First-principles data

PET-MAD (a learned potential) gives As jump around site 31 at Si(111)/SiO₂ (model D, path S→Si⁴⁺→O, S on one O site, Si-O-Si = 153°, 164°) a form. energy w.r.t. the atom in c-Si of 2.68 eV and a net energy change on hopping of 2.05 eV. PET-MAD (a learned potential) gives the Si¹⁺–Si¹⁺–O pathway for silicon migration (entry 61, Si–Si distance of 2.31 Å and Si–O–Si angle of 150°) in model A of the interface between (110) silicon and SiO₂ strained by -0.1% a form. energy w.r.t. the atom in c-Si of 4.43 eV and a net energy change on hopping of -2.24 eV. HSE06 (VASP, on a learned potential's structure) gives oxygen diffusion through the O-Si⁴⁺-O unit at site 1 of a-SiO₂ model E (Si-O-Si bond angles 112° and 160°) a form. energy w.r.t. the atom in c-Si of 4.87 eV and an activation energy for migration of 2.53 eV. PET-MAD (a learned potential) gives Pb moving between two O atoms bonded to the same Si⁴⁺ at the Si(001)/SiO₂ interface (model A, around site 1, with Si–O–Si angles of 118° and 132°) a form. energy w.r.t. the atom in c-Si of 2.94 eV and a net energy change on hopping of -0.147 eV. PET-MAD (a learned potential) predicts that interfacial Si hopping in Si(110)/SiO₂ (model A, path Si³⁺-O-Ge, Ge-for-Si⁴⁺ substitution, across #1, Si-O-Si = 125°, strain = -0.1%) has a form. energy w.r.t. the atom in c-Si of 3.13 eV and a net energy change on hopping of -0.999 eV. PET-MAD (a learned potential) predicts that Ge migration along O-Si⁴⁺-NH (NH substituting for O) at the Si(001)/SiO₂ interface (model A, site 19, Si-O-Si angles 144° and 155°) has a form. energy w.r.t. the atom in c-Si of 3.04 eV and a net energy change on hopping of 0.700 eV. PET-MAD (a learned potential) gives Si hopping along C(for Si²⁺)-O-Si²⁺ at a Si(001)/SiO2 interface, model A (across 7: Si-O-Si 138°) a form. energy w.r.t. the atom in c-Si of -0.0405 eV and a net energy change on hopping of 2.04 eV. PET-MAD (a learned potential) gives Al migration along the Si⁰-Si¹⁺-O path at the Si(110)/SiO₂ interface (model A, entry 60: Si-Si bond length 2.45 Å, Si-O-Si bond angle 150°) a form. energy w.r.t. the atom in c-Si of 1.22 eV and an activation energy for migration of 0.297 eV. PET-MAD (a learned potential) gives P migration along the Si³⁺–O–Si⁴⁺ path at a thick Si(001)/SiO₂ interface under +4.0% strain (model D, across site 22, Si–O–Si angle 152°) a form. energy w.r.t. the atom in c-Si of 2.36 eV and a net energy change on hopping of 0.0515 eV. HSE06 predicts that Ge moving between two O atoms bonded to the same Si⁴⁺ at the Si(110)/SiO₂ interface (model A, around site 1, with Si–O–Si angles of 125° and 138°) has a form. energy w.r.t. the atom in c-Si of 3.99 eV and a net energy change on hopping of 0.391 eV. HSE06 (CP2K, on a learned potential's structure) predicts that P hopping along Si²⁺-O-Ge(for Si⁴⁺) at a Si(001)/SiO2 interface, model A (across 27: Si-O-Si 161°) has a form. energy w.r.t. the atom in c-Si of 3.39 eV and an activation energy for migration of 1.02 eV. r2SCAN (CP2K, on a learned potential's structure, mesh: 2) predicts that Be moving from one O to the next past their shared Si⁴⁺ in model A of non-crystalline SiO₂ (around site 80, with Si-O-Si angles of 138° and 171°) has a form. energy w.r.t. the atom in c-Si of 0.192 eV and a net energy change on hopping of -0.120 eV.